* Al₆PAs₅ in P3m1: PET-OMat-S (machine-learned potential) (remark: without LO-TO splitting) ω_max(Γ) 431 cm-1
* scandium orthoaluminate (ScAlO₃) in R3c, uniaxial strain ε = -3.6% along [0001]: hybrid DFT (HSE06) calculated energy band gap 6.50 eV
* fcc iridium in Fm-3m: DFT (r2SCAN) D(E) averaged from about 0.2 eV below to about 0.2 eV above EF 0.882 states/eV per atom, Fermi velocity averaged over the Fermi surface 8.177 10⁵ m/s, GH 238.0 GPa, E_Hill 590.5 GPa, elastic tensor component C11 632.7 GPa, elastic tensor component C12 253.0 GPa; vs observed: shear modulus 208.88 GPa (A1 (fcc)), Young's modulus 520 GPa (polycrystal, annealed), C11 599.47 GPa (single crystal, 298 K), C12 242 GPa (fcc, 298 K)
* CaCd₂AsBi in P3m1, cell parameters taken from CaMg₂AsBi: DFT (PBEsol) ⟨dNN⟩ 2.844 Å, first-shell ⟨d⟩ at the Cd site 2.940 Å
* KLiTaNbO₆ in R3: HSE06@PBE calculated direct band gap 4.587 eV
* Co₄Al₃Fe in P4/mmm: DFT-LDA (remark: doubtful: it includes the strain energy of another functional's geometry) enthalpy of formation -0.45 eV/atom
* Au₃Al in Pm-3m: DFT (PBE) D(E) averaged from about 0.2 eV below to about 0.2 eV above EF 0.330 states/eV per atom, Fermi velocity averaged over the Fermi surface 10.80 10⁵ m/s, GH 23.57 GPa, E_Hill 66.90 GPa, elastic tensor component C11 154.9 GPa, elastic tensor component C12 129.3 GPa
* Bi2S3, sheet: PBE+D3(BJ) in-plane ⟨Y2D⟩ 70.79 N/m
* MoRu in P4/mmm: LDA (VWN) D(E) averaged from about 0.2 eV below to about 0.2 eV above EF 1.084 states/eV per atom, Fermi velocity averaged over the Fermi surface 5.903 10⁵ m/s
* wurtzite gallium mononitride, biaxially strained by -1.5% in the (0001) plane: GFN1-xTB (tight binding) strain energy Es 4.035 meV/atom, avg. in-plane stress (+ = tension) -3.373 GPa
* calcite-type vanadium(III) borate in R-3c: DFT (PBE) D(E) averaged from about 0.2 eV below to about 0.2 eV above EF 0.431 states/eV per atom, spin polarisation of the electronic states near the Fermi level 100 %, highest spin moment of any atom 1.596 Bohr magnetons
* Sr₂CrGe₂O₈ in P4bm: PBE+U lattice parameter a 8.659 Å, lattice constant c 5.300 Å
* Zr2CN in R-3m, +1% biaxial strain in the (0001) plane, other dimensions held: rev-vdW-DF2 D(E) averaged from about 0.2 eV below to about 0.2 eV above EF 0.258 states/eV per atom, Fermi velocity averaged over the Fermi surface 8.002 10⁵ m/s
* nickel sulphide (NiS) in Fm-3m, uniaxial strain ε = +3% along [111]: DFT (PBE) (remark: doubtful) D(E) averaged from about 0.4 eV below to about 0.4 eV above EF 0.678 states/eV per atom
* Nb₂WCN₂ in P3m1, uniaxial strain ε = +0.8% along [0001]: DFT (PBE) lattice parameter a 2.944 Å, lattice constant c 8.709 Å, ρ 10.40 g/cm3, ⟨dNN⟩ 2.211 Å, shortest Nb nearest-neighbour distance 2.221 Å, distance from niobium to the furthest atom in its first coordination sphere 2.287 Å
* PbZn4SeTe4 in R3m: hybrid DFT (HSE06) calculated energy band gap 0.99 eV